First-principles data

[rVV10] SbPTeSe2 [No. 8]: formation energy from the elements = -0.04 eV atom⁻¹
[PBEsol] intermetallic CuZn3 [No. 139]: average DOS within approximately ±0.2 eV of the Fermi level = 0.238 states/eV per atom, Fermi-surface average of vF = 10.98 10⁵ m/s, intraband plasma frequency ωp (isotropic average) = 8.949 eV, in-plane Drude plasma frequency = 9.089 eV, unscreened plasma frequency along c = 8.663 eV, direction-averaged ρλ = 8.559 10⁻¹⁶ Ω m²
[PBEsol] InCdBiBr4Cl2 [No. 5]: bulk modulus = 17 GPa
[PBEsol] GaO [P63mc]: average DOS within approximately ±0.2 eV of the Fermi level = 0.356 states/eV per atom, Fermi-surface average of vF = 5.348 10⁵ m/s, structural energy difference relative to the Immm form = 512.2 meV atom⁻¹
[MACE-MPA-0+D3(BJ) (machine-learned potential)] La2SSeH2 [No. 164]: volume per atom = 18.3 Å³/atom
[PBEsol] yttrium chromium fluoride (YCrF6) [No. 148], -4.5% (0001) biaxial strain, out-of-plane dimension fixed: highest spin magnetic moment among all atomic sites = 2.492 μ_B, strain energy = 1.681 meV atom⁻¹, mean in-plane normal stress in the tension-positive convention = -0.489 GPa
[WC] ordered LaAu2Zn1.5Cd0.5 [No. 21] (remark: doubtful: it includes the strain energy of another functional's geometry): mixing energy relative to LaAu2Zn2 and LaAu2Cd2 in the I4/mmm structure = 5.845 meV atom⁻¹
[TM] vanadium disulfide [No. 166], (0001) in-plane biaxial strain of -1.6%: average DOS within approximately ±0.2 eV of the Fermi level = 0.691 states/eV per atom, Fermi-surface average of vF = 3.278 10⁵ m/s
[PBEsol] intermetallic Hf2MnNi [No. 71]: average DOS within approximately ±0.4 eV of the Fermi level = 0.785 states/eV per atom, frequency of the highest optical mode at Γ in the computed cell = 220.9 1/cm
[PBEsol] intermetallic NbWIr6 [No. 187]: volume per atom = 14.4 Å³/atom
[r²SCAN] LaRhP [I41md]: computed E_gap = 0.00 eV; vs observed: band gap 0 eV (a metal, no gap)
[r²SCAN] iron cobalt germanide (Fe3Co4Ge) [No. 123], at 8 GPa: volume per atom = 11.1 Å³/atom
[MACE-MPA-0 (machine-learned potential)] barium tantalum tin oxide (Ba2TaSnO6) [No. 225]: vL (polycrystal) = 4.898 km s⁻¹, isotropic aggregate VS = 2.930 km s⁻¹, θD^el = 388.2 K
[SevenNet-0 (machine-learned potential)] intermetallic WRh2 [No. 63]: bulk modulus = 293 GPa
[DD-RSH-CAM] In2Ga4NP4As [P1]: computed E_gap = 1.00 eV
[PBEsol] intermetallic AgSn [No. 129]: product of resistivity and electron mean free path along the c direction = 12.15 10⁻¹⁶ Ω m²